With DFT (PBE), we obtain for Nb3CN2 (space group Amm2, No. 38) an atomic volume of 11.8 A^3/atom.
Calculations on AgBiAsCl (space group R3m) with PBE+D3(BJ) yield an atomic volume of 24.4 A^3/atom.
With MACE-MPA-0 (machine-learned potential), we obtain for Cu3AsSe4 (space group Fmm2, No. 42) an atomic volume of 22.2 A^3/atom.
With SevenNet-l3i5 (machine-learned potential), we obtain for AgBi2S3Br (space group P21/m) an atomic volume of 24.9 A^3/atom.
With DFT (PBE), we obtain for InAlPAs (space group P3m1, No. 156) an atomic volume of 24.9 A^3/atom.
With MACE-MPA-0 (machine-learned potential), we obtain for Al3P2As (space group Cm, No. 8) an atomic volume of 21.5 A^3/atom.
With PET-MAD-S 1.6 (machine-learned potential), we obtain for Si4C3Sn (space group Pm, No. 6) an atomic volume of 13.4 A^3/atom.
With r2SCAN meta-GGA, we obtain for Cd2HgSTe2 (space group Imm2, No. 44) an atomic volume of 31.9 A^3/atom.
With PBEsol+D3, we obtain for CuPt-ordered Ga2PAs an atomic volume of 21.4 A^3/atom.
Calculations on Li5LaSi4 (space group P4/m) with DFT (PBE) yield an atomic volume of 17.7 A^3/atom.
Calculations on delafossite AgRhO2 (space group R-3m) with MACE-MPA-0 (machine-learned potential) yield an atomic volume of 13.2 A^3/atom.
With DFT-LDA, we obtain for Ga4As3P (space group P-43m, No. 215) an atomic volume of 21.8 A^3/atom.